Simulation summary

crystal	space group	case	functional	remark	surface energy per unit area [J/m2]
orthorhombic NbPt2	Immm	(100)-oriented surface, 4.2 Å film	r²SCAN+SOC	-	2.44
zeta-V4C3	-	(11-20)-oriented surface, 4.3 Å film	HSE	doubtful: it includes the strain energy of another functional's geometry	3.40
La2Rh2Pd	P4/mbm	(101) surface, 3.4 Å film	optB88-vdW	doubtful: it includes the strain energy of another functional's geometry	1.25
tetragonal SrAgTeF	P4/nmm	(100)-oriented surface, 8.6 Å film	HISS	doubtful: it includes the strain energy of another functional's geometry	0.53
orthorhombic HfCoAl2	Cmcm	(001)-oriented surface, 16.5 Å film	GGA-PBEsol	-	2.19
tetragonal LaRuGe	P4/nmm	(100)-oriented surface, 12.9 Å film	PET-OMat-S (machine-learned potential)	-	1.05
tetragonal Zr5TiZn4	P4/mmm	(110)-oriented surface, 4.6 Å film	GGA-PBEsol	-	1.79
monoclinic CsRbSb2S4	C2	(100)-oriented surface, 7.9 Å film	optPBE-vdW	doubtful: it includes the strain energy of another functional's geometry	0.24
rhombohedral MgCrO3	R-3	(10-11)-oriented surface, 8.2 Å film	HSE	doubtful: it includes the strain energy of another functional's geometry	0.91
Pb2Cd2SnSe5	R-3m	(010) surface, 8.4 Å film	GGA-PBEsol	-	0.34
hexagonal Au2Ag7	P-62m	(10-10)-oriented surface, 20.6 Å film	r²SCAN	-	0.93
hexagonal TiPo	P6_3/mmc	(11-20)-oriented surface, 3.7 Å film	LDA	-	0.61